First-principles data

When the reaction Ru(tmm)(CO)3 → Ru(tmm)(CO)2* + CO (Ru(tmm)(CO)3 = tricarbonyl(trimethylenemethane)ruthenium) at a full inhibitor layer of 2,2,6,6-tetramethyl-3,5-heptanedione (enol) (bound by Hthd + OH* → C11H19O2* + H2O; 1.4 per nm²) on amorphous SiO2 film surface with an areal OH density of 4.1/nm² (1.45 nm² periodic slab model) is calculated with HSE06-D3(BJ)//r2SCAN+rVV10 (remark: not checked against measurements; an unconfirmed saddle; one patch of a glass that a learned potential made; the reference layer relaxed to a lower form; the slab has a lower form), the transition-state energy (relative to the separated reactants) is 1.75 eV, the activation barrier (from the adsorbed state) is 2.31 eV and the shift of the transition-state energy by the inhibitor (inhibited less uninhibited surface, each at its best site) is 0.81 eV. When the reaction N-H* + MoCl5 → N-MoCl4* + HCl at a full inhibitor layer of methanesulfonic acid (bound by MeSO3H + NH2* → CH3SO3* + NH3; 3.4 per nm²), less one molecule per cell, on amorphous Si3N4, surface groups: 4.3 NH2/nm² + 4.3 NH/nm² (1.16 nm² periodic slab model) is calculated with r2SCAN+rVV10 (remark: not checked against measurements; its edge-sharing tetrahedra may be unusually reactive; one patch of a glass that a learned potential made; the slab has a lower form), the transition-state energy (relative to the separated reactants) is -0.37 eV, the activation barrier (from the adsorbed state) is 0.73 eV, the shift of the transition-state energy by the inhibitor (inhibited less uninhibited surface, each at its best site) is 0.63 eV, the reaction energy (from the separated reactants to the adsorbed products) is -0.77 eV and the reaction energy (from the separated reactants to the separated products) is 0.40 eV. We ran r2SCAN+rVV10 on the reaction Ru(tmm)(CO)3 → Ru(tmm)(CO)2* + CO* (Ru(tmm)(CO)3 = tricarbonyl(trimethylenemethane)ruthenium) at a full inhibitor layer of benzotriazole (bound by benzotriazole → C6H5N3*; 1.9 per nm²), less one molecule per cell, on clean Ru(0001) surface (1.57 nm² periodic slab model) (remark: not checked against measurements) and found that its transition-state energy (relative to the separated reactants) is -3.84 eV, its shift of the transition-state energy by the inhibitor (inhibited less uninhibited surface, each at its best site) is 0.10 eV and its reaction energy (from the separated reactants to the adsorbed products) is -4.00 eV. When the reaction [C2H3O2]* + AlMe3 → Me* + [C2H3O2]AlMe2* (AlMe3 = trimethylaluminium) at a full inhibitor layer of acetic acid (bound by AcOH + OH* → C2H3O2* + H2O; 5.4 per nm²), less one molecule per cell, on amorphous Al2O3 film surface with an areal OH density of 7.2/nm² (1.11 nm² periodic slab model) is calculated with HSE06-D3(BJ)//r2SCAN+rVV10 (remark: not checked against measurements; one patch of a glass that a learned potential made; the reference layer relaxed to a lower form; the slab has a lower form), the transition-state energy (relative to the separated reactants) is 0.50 eV and the activation barrier (from the adsorbed state) is 1.98 eV. We ran r2SCAN+rVV10 on the reaction O-H* + MoCl5 → O-MoCl4* + HCl at a full inhibitor layer of butylphosphonic acid (bound by BuPO3H2 + OH* → PC4H10O3* + H2O; 3.3 per nm²) on amorphous HfO2 film surface with an areal OH density of 6.7/nm² (1.19 nm² periodic slab model) (remark: not checked against measurements; a higher saddle may lie on the way; an unconfirmed saddle; one patch of a glass that a learned potential made) and found that its transition-state energy (relative to the separated reactants) is 0.18 eV, its activation barrier (from the adsorbed state) is 0.76 eV and its shift of the transition-state energy by the inhibitor (inhibited less uninhibited surface, each at its best site) is 2.13 eV. We ran r2SCAN+rVV10 on the reaction Ru(EtCp)2 → C14H17Ru* + H* (by C-H scission; Ru(EtCp)2 = bis(ethylcyclopentadienyl)ruthenium) at a full inhibitor layer of 3-hexyne (bound by hexyne → C6H9* + ½ H2; 3.4 per nm²) on clean W(110) surface (1.48 nm² periodic slab model) (remark: not checked against measurements; an unconfirmed saddle) and found that its transition-state energy (relative to the separated reactants) is 1.23 eV, its activation barrier (from the adsorbed state) is 1.99 eV and its shift of the transition-state energy by the inhibitor (inhibited less uninhibited surface, each at its best site) is 5.25 eV. We ran rev-vdW-DF2//r2SCAN+rVV10 on the reaction Ru(EtCp)2 → Ru(EtCp)* + EtCp* (Ru(EtCp)2 = bis(ethylcyclopentadienyl)ruthenium) at a full inhibitor layer of 1,3-dimethylimidazol-2-ylidene (bound by IMe → C5H7N2* + ½ H2; 3.4 per nm²) on clean Cu(111) surface (1.48 nm² periodic slab model) (remark: not checked against measurements; a surface atom is drawn up, over an unknown barrier; from a constrained structure, not a true saddle) and found that its transition-state energy (relative to the separated reactants) is 3.39 eV, its activation barrier (from the adsorbed state) is 4.00 eV and its shift of the transition-state energy by the inhibitor (inhibited less uninhibited surface, each at its best site) is 3.29 eV.